Formula, System, Theory, Remark, "Binding energy of the Ir 4f7/2 photoemission line (zero at the Fermi level, calibrated using one measured line) [eV]", Ir 4f7/2 binding energy shift relative to the substrate peak [eV], "Ir 4f7/2 XPS shift due to initial-state effects, measured from the substrate's own peak [eV]", Final-state term of ΔEB(Ir 4f7/2) relative to the substrate peak [eV]
Ir(111) (clean surface), "surface Ir atom (bonded to 9 Ir, and to Cl of the adsorbate; level with the adsorbate-free surface's top heavy atom; one of 6 alike) beside the adsorbed product of the step WCl4* → WCl3* + Cl* (earlier: WCl5 dissociates at its bond to Cl), coverage 0.98 per nm²", r2SCAN ΔSCF on r2SCAN+rVV10 geometries, "its lab check passed, but had no case like this; the product may have lower forms", 60.46, -0.35, -0.35, 0.00